Computed values

With HSE06, we obtain for Sc2Sr2O2S3 (space group C2/m, No. 12) a theoretical band gap of 2.99 eV.

With r2SCAN, we obtain for Zn2Ti (space group P-3m1, No. 164) a resistivity times mean free path, ρλ (along c) of 21.88 10⁻¹⁶ Ω m².

With WC, we obtain for Sn2AgMgSr (space group I-4m2, No. 119) a formation energy of -0.47 eV per atom.

With PBEsol, we obtain for Pb2SrTe3 (space group P-3m1, No. 164) (remark: without LO-TO splitting) a highest zone-center phonon of 136 cm⁻¹.

With PBEsol+SOC, we obtain for Ga2Rb2SiGe (space group P-6m2, No. 187) (+3% biaxial strain in the (0001) plane) (remark: doubtful: the gap is so narrow that the bands may be crossed or inverted) a theoretical smallest direct gap of 0.153 eV.

With CHGNet 0.3.0+D3(BJ) (machine-learned potential), we obtain for VHfI6 (space group C2/m, No. 12) (-0.75% biaxial strain in the (0001) plane) a highest zone-centre vibration of the computed cell of 136.8 cm⁻¹, an energy relative to the unstrained cell of 0.287 meV/atom and a mean in-plane stress, positive in tension of -0.197 GPa.

With r2SCAN, we obtain for InAg3Sr2 (space group Cm, No. 8) a volume of 26.6 Å³ per atom.

With PET-MAD-S 1.6 (machine-learned potential), we obtain for Na2AcYS4 (space group P2/m) a volume of 24.9 Å³ per atom.